Computed values

[PET-OMat-S (machine-learned potential)] TiMo4Al3 in I4/mmm, tetragonal (remark: doubtful: the cell is unstable against strain in DFT): elastic constant C11 = 154.9 GPa, elastic constant C12 = 252.9 GPa, elastic constant C13 = 128.9 GPa, elastic constant C33 = 250.1 GPa, elastic constant C44 = 78.79 GPa